Computed values

[r2SCAN+rVV10] InSnSb [No. 156]: density = 6.83 g/cm³, energy above competing phases = 110 meV/atom, cohesive energy = 2.99 eV/atom, states at Fermi level = 0.36 per eV per atom
[r2SCAN] Zn3BeO4 [No. 121]: density = 5.40 g/cm³, energy above competing phases = 39 meV/atom, cohesive energy = 4.35 eV/atom
[r2SCAN+D4] arsenic trioxide [No. 4]: density = 4.08 g/cm³, energy above competing phases = 6 meV/atom; vs lab value: As2O3 (amorphous): density = 3.702 g/cm³
[r2SCAN] HgZn3O4 [No. 6]: density = 7.33 g/cm³, energy above competing phases = 79 meV/atom, cohesive energy = 3.28 eV/atom
[r2SCAN] PbGeS2 [No. 14]: density = 5.75 g/cm³, energy above competing phases = 48 meV/atom, cohesive energy = 3.62 eV/atom
[r2SCAN] ZrVAl [No. 139]: density = 5.17 g/cm³, cohesive energy = 4.92 eV/atom, states at Fermi level = 0.49 per eV per atom
[r2SCAN+rVV10] BiGeTe3 [No. 162]: density = 6.45 g/cm³, energy above competing phases = -27 meV/atom, cohesive energy = 2.99 eV/atom
[r2SCAN] SrSn [No. 63]: density = 4.91 g/cm³, energy above competing phases = -77 meV/atom, cohesive energy = 3.32 eV/atom, states at Fermi level = 0.37 per eV per atom; vs lab value: density = 5.02 g/cm³ (CrB type, X-ray diffraction)
[r2SCAN] Ba8PtO2 [No. 12]: density = 3.95 g/cm³, energy above competing phases = 15 meV/atom, cohesive energy = 3.72 eV/atom, states at Fermi level = 0.63 per eV per atom
[r2SCAN+rVV10] Ba2SnTe5 [Pnma]: density = 5.85 g/cm³, energy above competing phases = 5 meV/atom, cohesive energy = 3.73 eV/atom; vs lab value: Ba2SnTe5 (monoclinic): density = 5.845 g/cm³ (calculated from lattice parameters, X-ray)
[r2SCAN] D019 Co3Pt [No. 194]: density = 12.87 g/cm³, energy above competing phases = -49 meV/atom, cohesive energy = 5.08 eV/atom, states at Fermi level = 0.49 per eV per atom
[r2SCAN+rVV10] AgCd2GaTe4 [No. 121]: density = 5.85 g/cm³, energy above competing phases = 5 meV/atom, cohesive energy = 2.75 eV/atom
[r2SCAN] Rb2MgSnTe4 [No. 121]: density = 4.61 g/cm³, energy above competing phases = -25 meV/atom, cohesive energy = 2.86 eV/atom
[r2SCAN] SrCa4O5 [No. 12]: density = 3.77 g/cm³, energy above competing phases = 20 meV/atom, cohesive energy = 5.58 eV/atom
[r2SCAN] Ho5GaS4 [No. 87]: density = 7.90 g/cm³, energy above competing phases = -4 meV/atom, states at Fermi level = 0.27 per eV per atom
[r2SCAN] TmRh4Ge2 [No. 62]: density = 11.26 g/cm³, energy above competing phases = -35 meV/atom, states at Fermi level = 0.37 per eV per atom
[r2SCAN] PrPdHg [No. 189]: density = 10.70 g/cm³, energy above competing phases = -35 meV/atom, states at Fermi level = 0.67 per eV per atom
[r2SCAN] Dy5Bi4Te [No. 87]: density = 9.57 g/cm³, energy above competing phases = 0 meV/atom, states at Fermi level = 0.23 per eV per atom
[r2SCAN] Ba2CdSe3 [No. 62]: density = 5.45 g/cm³, energy above competing phases = -16 meV/atom, cohesive energy = 3.98 eV/atom
[r2SCAN] Ca2MgAg3 [No. 194]: density = 5.21 g/cm³, energy above competing phases = 25 meV/atom, cohesive energy = 2.67 eV/atom, states at Fermi level = 0.58 per eV per atom
[r2SCAN] Hf2CoCuSn2 [No. 156]: density = 10.88 g/cm³, energy above competing phases = 9 meV/atom, cohesive energy = 5.01 eV/atom, states at Fermi level = 0.11 per eV per atom
[r2SCAN] Mn6Co5Ge [No. 65]: density = 7.96 g/cm³, energy above competing phases = 43 meV/atom, cohesive energy = 4.10 eV/atom, states at Fermi level = 0.56 per eV per atom
[r2SCAN] Nb53Cu [No. 221], ISPIN = 1: density = 8.56 g/cm³, cohesive energy = 6.38 eV/atom, states at Fermi level = 1.351 per eV per atom
[r2SCAN+U] Bi2Mn13Al4Si2O28 [No. 12]: density = 5.00 g/cm³, energy above competing phases = 71 meV/atom